First-principles data

Crystal	System	Functional	Remark	Result
two-atom system of uncharged W and Ir in free space	pair potential normalized to the Coulomb repulsion of the bare nuclei, lowest electronic state obtained	scalar-relativistic r2SCAN	not checked against measurements; lacks spin-orbit coupling, which matters here	screening function at r = 1.1 Å 0.00230; screening function at r = 1.2 Å 0.00150; screening function at r = 1.3 Å 0.000955; screening function at r = 1.4 Å 0.000581; screening function at r = 1.5 Å 0.000326; screening function at r = 1.6 Å 0.000154
two-atom system of uncharged Cs and Tl in free space	pair potential normalized to the Coulomb repulsion of the bare nuclei, lowest electronic state obtained	scalar-relativistic r2SCAN	not checked against measurements; lacks spin-orbit coupling, which matters here	screening function at r = 1.2 Å 0.00306; screening function at r = 1.3 Å 0.00223; screening function at r = 1.4 Å 0.00165; screening function at r = 1.5 Å 0.00123; screening function at r = 1.6 Å 0.000921; screening function at r = 1.8 Å 0.000520
an isolated pair of neutral Al and Ar atoms	lowest electronic state found, the interaction energy over the bare nuclei's repulsion	scalar-relativistic r2SCAN	not checked against measurements	screening function at r = 0.9 Å 0.0285; screening function at r = 1 Å 0.0224; screening function at r = 1.1 Å 0.0170; screening function at r = 1.2 Å 0.0126; screening function at r = 1.3 Å 0.00922; screening function at r = 1.4 Å 0.00670
an isolated pair of neutral S and Ba atoms	lowest electronic state found, the interaction energy over the bare nuclei's repulsion	scalar-relativistic r2SCAN	not checked against measurements	screening function at r = 0.6 Å 0.0427; screening function at r = 0.7 Å 0.0301; screening function at r = 0.8 Å 0.0221; screening function at r = 0.9 Å 0.0169; screening function at r = 1 Å 0.0129; screening function at r = 1.1 Å 0.00974
an isolated pair of neutral Cl and Rh atoms	lowest electronic state found, the interaction energy over the bare nuclei's repulsion	scalar-relativistic r2SCAN	not checked against measurements	screening function at r = 1.2 Å 0.00422; screening function at r = 1.3 Å 0.00274; screening function at r = 1.4 Å 0.00169; screening function at r = 1.5 Å 0.000939; screening function at r = 1.6 Å 0.000397; screening function at r = 1.8 Å -0.000256
two-atom system of uncharged Ar and Hf in free space	pair potential normalized to the Coulomb repulsion of the bare nuclei, lowest electronic state obtained	scalar-relativistic r2SCAN	not checked against measurements	screening function at r = 0.3 Å 0.121; screening function at r = 0.35 Å 0.0943; screening function at r = 0.4 Å 0.0745; screening function at r = 0.45 Å 0.0588; screening function at r = 0.5 Å 0.0467; screening function at r = 0.6 Å 0.0306
an isolated pair of neutral I and Hf atoms	lowest electronic state found, the interaction energy over the bare nuclei's repulsion	scalar-relativistic r2SCAN	not checked against measurements	screening function at r = 0.4 Å 0.0604; screening function at r = 0.45 Å 0.0468; screening function at r = 0.5 Å 0.0370; screening function at r = 0.6 Å 0.0241; screening function at r = 0.7 Å 0.0161; screening function at r = 0.8 Å 0.0108
two-atom system of uncharged H and F in free space	pair potential normalized to the Coulomb repulsion of the bare nuclei, lowest electronic state obtained	scalar-relativistic r2SCAN	not checked against measurements	screening function at r = 0.25 Å 0.290; screening function at r = 0.3 Å 0.220; screening function at r = 0.35 Å 0.163; screening function at r = 0.4 Å 0.116; screening function at r = 0.45 Å 0.0792; screening function at r = 0.5 Å 0.0496
an isolated pair of neutral Ar and Kr atoms	lowest electronic state found, the interaction energy over the bare nuclei's repulsion	scalar-relativistic r2SCAN	this method missed its lab check on noble gases' repulsion below 80 eV	screening function at r = 3 Å 5.9e-05; screening function at r = 3.25 Å 2.05e-05; screening function at r = 3.5 Å 4.48e-06
an isolated pair of neutral Mo and Tc atoms	lowest electronic state found, the interaction energy over the bare nuclei's repulsion	scalar-relativistic r2SCAN	not checked against measurements	screening function at r = 0.7 Å 0.0236; screening function at r = 0.8 Å 0.0160; screening function at r = 0.9 Å 0.0105
two-atom system of uncharged B and Cr in free space	pair potential normalized to the Coulomb repulsion of the bare nuclei, lowest electronic state obtained	scalar-relativistic r2SCAN	not checked against measurements	screening function at r = 0.8 Å 0.0243; screening function at r = 0.9 Å 0.0155; screening function at r = 1 Å 0.00992; screening function at r = 1.1 Å 0.00630; screening function at r = 1.2 Å 0.00386; screening function at r = 1.3 Å 0.00213
an isolated pair of neutral Ge and In atoms	lowest electronic state found, the interaction energy over the bare nuclei's repulsion	scalar-relativistic r2SCAN	not checked against measurements; the basis may hold a barely bound electron too tightly	screening function at r = 0.45 Å 0.0643
an isolated pair of neutral Ar and Nb atoms	lowest electronic state found, the interaction energy over the bare nuclei's repulsion	scalar-relativistic r2SCAN	not checked against measurements	screening function at r = 2 Å 0.000425; screening function at r = 2.2 Å 0.000167; screening function at r = 2.4 Å 5.1e-05; screening function at r = 2.6 Å 5.41e-06; screening function at r = 2.8 Å -9.23e-06
two-atom system of uncharged Sc and Hg in free space	pair potential normalized to the Coulomb repulsion of the bare nuclei, lowest electronic state obtained	scalar-relativistic r2SCAN	not checked against measurements	screening function at r = 2.2 Å 0.000121; screening function at r = 2.4 Å 3.88e-05; screening function at r = 2.6 Å 1.48e-06; screening function at r = 2.8 Å -1.71e-05
an isolated pair of neutral Li and Y atoms	lowest electronic state found, the interaction energy over the bare nuclei's repulsion	scalar-relativistic r2SCAN	not checked against measurements	screening function at r = 1.4 Å 0.00560; screening function at r = 1.5 Å 0.00413; screening function at r = 1.6 Å 0.00306; screening function at r = 1.8 Å 0.00163; screening function at r = 2 Å 0.000670; screening function at r = 2.2 Å -2.45e-05
an isolated pair of neutral Kr and Pt atoms	lowest electronic state found, the interaction energy over the bare nuclei's repulsion	scalar-relativistic r2SCAN	not checked against measurements; lacks spin-orbit coupling, which matters here	screening function at r = 1.8 Å 0.000210; screening function at r = 2 Å 6.08e-05; screening function at r = 2.2 Å 8.41e-06; screening function at r = 2.4 Å 5.3e-07; screening function at r = 2.6 Å 2.14e-06
two-atom system of uncharged Ta and Pt in free space	pair potential normalized to the Coulomb repulsion of the bare nuclei, lowest electronic state obtained	scalar-relativistic r2SCAN	not checked against measurements; lacks spin-orbit coupling, which matters here	screening function at r = 1.1 Å 0.00234; screening function at r = 1.2 Å 0.00155; screening function at r = 1.3 Å 0.00101; screening function at r = 1.4 Å 0.000638; screening function at r = 1.5 Å 0.000377; screening function at r = 1.6 Å 0.000197
two-atom system of uncharged Zn and Ga in free space	pair potential normalized to the Coulomb repulsion of the bare nuclei, lowest electronic state obtained	scalar-relativistic r2SCAN	not checked against measurements	screening function at r = 0.6 Å 0.0362; screening function at r = 0.7 Å 0.0245; screening function at r = 0.8 Å 0.0168; screening function at r = 0.9 Å 0.0114; screening function at r = 1 Å 0.00755; screening function at r = 1.1 Å 0.00506
two-atom system of uncharged Mn and Au in free space	pair potential normalized to the Coulomb repulsion of the bare nuclei, lowest electronic state obtained	scalar-relativistic r2SCAN	not checked against measurements	screening function at r = 2.2 Å -0.000185
two-atom system of uncharged Si and Zn in free space	pair potential normalized to the Coulomb repulsion of the bare nuclei, lowest electronic state obtained	scalar-relativistic r2SCAN	not checked against measurements	screening function at r = 0.5 Å 0.0677; screening function at r = 0.6 Å 0.0475; screening function at r = 0.7 Å 0.0322; screening function at r = 0.8 Å 0.0213; screening function at r = 0.9 Å 0.0144; screening function at r = 1 Å 0.0101
an isolated pair of neutral K and Ca atoms	lowest electronic state found, the interaction energy over the bare nuclei's repulsion	scalar-relativistic r2SCAN	not checked against measurements	screening function at r = 0.5 Å 0.0789; screening function at r = 0.6 Å 0.0578; screening function at r = 0.7 Å 0.0433; screening function at r = 0.8 Å 0.0312; screening function at r = 0.9 Å 0.0225; screening function at r = 1 Å 0.0170
an isolated pair of neutral Cr and Ag atoms	lowest electronic state found, the interaction energy over the bare nuclei's repulsion	scalar-relativistic r2SCAN	not checked against measurements	screening function at r = 0.25 Å 0.176; screening function at r = 0.3 Å 0.137; screening function at r = 0.35 Å 0.107; screening function at r = 0.4 Å 0.0854; screening function at r = 0.45 Å 0.0690; screening function at r = 0.5 Å 0.0566
two-atom system of uncharged P and Nb in free space	pair potential normalized to the Coulomb repulsion of the bare nuclei, lowest electronic state obtained	scalar-relativistic r2SCAN	not checked against measurements	screening function at r = 1.1 Å 0.00870; screening function at r = 1.2 Å 0.00598; screening function at r = 1.3 Å 0.00402; screening function at r = 1.4 Å 0.00262; screening function at r = 1.5 Å 0.00159; screening function at r = 1.6 Å 0.000747
two-atom system of uncharged Y and Re in free space	pair potential normalized to the Coulomb repulsion of the bare nuclei, lowest electronic state obtained	scalar-relativistic r2SCAN	not checked against measurements; lacks spin-orbit coupling, which matters here	screening function at r = 1.8 Å 4.29e-05; screening function at r = 2 Å -7.51e-05; screening function at r = 2.2 Å -0.000133
two-atom system of uncharged Mn and Ir in free space	pair potential normalized to the Coulomb repulsion of the bare nuclei, lowest electronic state obtained	scalar-relativistic r2SCAN	not checked against measurements	screening function at r = 0.3 Å 0.114; screening function at r = 0.35 Å 0.0886; screening function at r = 0.4 Å 0.0686; screening function at r = 0.45 Å 0.0539; screening function at r = 0.5 Å 0.0431; screening function at r = 0.6 Å 0.0280
two-atom system of uncharged Xe and La in free space	pair potential normalized to the Coulomb repulsion of the bare nuclei, lowest electronic state obtained	scalar-relativistic r2SCAN	not checked against measurements; r2SCAN's free La atom has a configuration that isn't the lowest in CCSD(T)	screening function at r = 1.2 Å 0.00462; screening function at r = 1.3 Å 0.00362; screening function at r = 1.4 Å 0.00284; screening function at r = 1.5 Å 0.00221; screening function at r = 1.6 Å 0.00171; screening function at r = 1.8 Å 0.000998
two-atom system of uncharged Se and Pd in free space	pair potential normalized to the Coulomb repulsion of the bare nuclei, lowest electronic state obtained	scalar-relativistic r2SCAN	not checked against measurements	screening function at r = 0.8 Å 0.0161; screening function at r = 0.9 Å 0.0113; screening function at r = 1 Å 0.00774; screening function at r = 1.1 Å 0.00520; screening function at r = 1.2 Å 0.00346; screening function at r = 1.3 Å 0.00227
two-atom system of uncharged K and Tl in free space	pair potential normalized to the Coulomb repulsion of the bare nuclei, lowest electronic state obtained	scalar-relativistic r2SCAN	not checked against measurements; lacks spin-orbit coupling, which matters here	screening function at r = 2.8 Å -1.63e-05; screening function at r = 3 Å -5.64e-05
two-atom system of uncharged Co and Au in free space	pair potential normalized to the Coulomb repulsion of the bare nuclei, lowest electronic state obtained	scalar-relativistic r2SCAN	not checked against measurements; r2SCAN's free Co atom has a configuration that isn't the lowest in CCSD(T)	screening function at r = 1 Å 0.00522; screening function at r = 1.1 Å 0.00361; screening function at r = 1.2 Å 0.00249; screening function at r = 1.3 Å 0.00170; screening function at r = 1.4 Å 0.00113; screening function at r = 1.5 Å 0.000734
an isolated pair of neutral Be and Br atoms	lowest electronic state found, the interaction energy over the bare nuclei's repulsion	scalar-relativistic r2SCAN	not checked against measurements	screening function at r = 0.1 Å 0.484; screening function at r = 0.125 Å 0.419; screening function at r = 0.15 Å 0.363; screening function at r = 0.2 Å 0.277; screening function at r = 0.25 Å 0.218; screening function at r = 0.3 Å 0.178
two-atom system of uncharged Na and Al in free space	pair potential normalized to the Coulomb repulsion of the bare nuclei, lowest electronic state obtained	scalar-relativistic r2SCAN	not checked against measurements	screening function at r = 0.35 Å 0.164; screening function at r = 0.4 Å 0.134; screening function at r = 0.45 Å 0.112; screening function at r = 0.5 Å 0.0967; screening function at r = 0.6 Å 0.0761; screening function at r = 0.7 Å 0.0536
two-atom system of uncharged K and Mo in free space	pair potential normalized to the Coulomb repulsion of the bare nuclei, lowest electronic state obtained	scalar-relativistic r2SCAN	not checked against measurements	screening function at r = 0.25 Å 0.186; screening function at r = 0.3 Å 0.147; screening function at r = 0.35 Å 0.119; screening function at r = 0.4 Å 0.0946; screening function at r = 0.45 Å 0.0760; screening function at r = 0.5 Å 0.0623